DFT results

hydroxylated α-Al₂O₃(0001) (15.3 bridging OH/nm²), band of the bend of OH bonded to two Al (the 3rd highest in wavenumber of 4 such; 2 modes per cell) at the reacting site after the step O-H* + MoOCl4 → O-MoOCl3* + HCl, 1.4 nm² supercell by PBEsol (remark: such values missed their lab check in r2SCAN+rVV10; the product may have lower forms; less sure, as it couples to atoms that were held) => ω_harm (intensity-weighted mean) 818 cm⁻¹
4H-silicon carbide, B-vacancy pair (BSi–VC), 4H polytype, charge -1, C1 symmetry, local vibrational mode: the highest of 2, mostly of atoms other than the defect's B, in a phonon gap by HSE06 at r²SCAN's lattice (remark: its lab check passed, but had no case like this) => harmonic frequency ω 712 cm⁻¹
β-Si₃N₄(0001) with 6.0 NH₂/nm² and 6.0 NH/nm², band of the N-H stretch of hydrogen-bonded NH2 bonded to two Si (the lower in wavenumber of 2 such; one mode per cell) at the reacting site after the step N-H* + MoF6 → N-MoF5* + HF, 1.5 nm² supercell by rev-vdW-DF2 (remark: such values missed their lab check in r2SCAN+rVV10; the product may have lower forms) => harmonic frequency ω 2795 cm⁻¹
rutile tin dioxide [No. 136], vacancy-H pair (V_Sn–Hᵢ), charge -3, C1 but nearly Cs symmetry, local vibrational mode: the 2nd highest of 3 found about its light atoms, a bend or wag of H across its bond to O by PBEsol at r²SCAN's lattice (remark: further local modes may be missing) => harmonic frequency ω 1048 cm⁻¹